Calculated properties

* alpha′-FeCo, (110) facet, film thickness 15.8 Å: PBEsol mean distance to the nearest neighbour 2.399 Å, distance between the film's outermost nuclei 13.92 Å, shortest distance between two atoms 2.326 Å
* AgBaO<sub>2</sub> in Cmcm, #63, (001) facet, film thickness 6.6 Å: PBE mean distance to the nearest neighbour 2.190 Å, distance between the film's outermost nuclei 4.573 Å, shortest distance between two atoms 1.980 Å
* CdHgBe2S4 in P3m1, (11-20) surface, 7.5 Å film: PBEsol mean distance to the nearest neighbour 2.200 Å, distance between the film's outermost nuclei 6.618 Å, shortest distance between two atoms 2.000 Å
* Al<sub>5</sub>Co in P2/m, #10, (001) facet, film thickness 13.0 Å: PBEsol mean distance to the nearest neighbour 2.573 Å, distance between the film's outermost nuclei 11.25 Å, shortest distance between two atoms 2.516 Å
* MnP-type nickel monogermanide, (100) facet, film thickness 10.6 Å: PBEsol mean distance to the nearest neighbour 2.343 Å, distance between the film's outermost nuclei 9.885 Å, shortest distance between two atoms 2.306 Å
* delafossite CuInO2 in R-3m, (10-10) surface, 5.8 Å film: PBE mean distance to the nearest neighbour 1.890 Å, distance between the film's outermost nuclei 5.685 Å, shortest distance between two atoms 1.761 Å
* ordered Hf<sub>0.5</sub>Zr<sub>0.5</sub>O<sub>2</sub> in I4<sub>1</sub>/a, #88, (110) facet, film thickness 5.4 Å: PBEsol mean distance to the nearest neighbour 2.054 Å, distance between the film's outermost nuclei 4.641 Å, shortest distance between two atoms 1.958 Å
* ordered W<sub>0.5</sub>Mo<sub>0.5</sub>Si<sub>2</sub> in Cmmm, #65, (100) facet, film thickness 9.0 Å: r²SCAN mean distance to the nearest neighbour 2.529 Å, distance between the film's outermost nuclei 6.829 Å, shortest distance between two atoms 2.505 Å
* ordered Sc<sub>0.5</sub>Al<sub>0.5</sub>N in R-3m, #166, (11-20) facet, film thickness 6.1 Å: PBE mean distance to the nearest neighbour 1.938 Å, distance between the film's outermost nuclei 4.747 Å, shortest distance between two atoms 1.879 Å
* ordered InSe<sub>0.5</sub>S<sub>0.5</sub> in Pmn2<sub>1</sub>, #31, (100) facet, film thickness 4.1 Å: PBE mean distance to the nearest neighbour 2.553 Å, distance between the film's outermost nuclei 3.184 Å, shortest distance between two atoms 2.483 Å
* Pt<sub>2</sub>HfCa in Amm2, #38, (010) facet, film thickness 5.1 Å: LDA mean distance to the nearest neighbour 2.681 Å, distance between the film's outermost nuclei 3.628 Å, shortest distance between two atoms 2.587 Å
* In3PAsSb in Cm, (010) surface, 8.9 Å film: r²SCAN mean distance to the nearest neighbour 2.602 Å, distance between the film's outermost nuclei 7.503 Å, shortest distance between two atoms 2.521 Å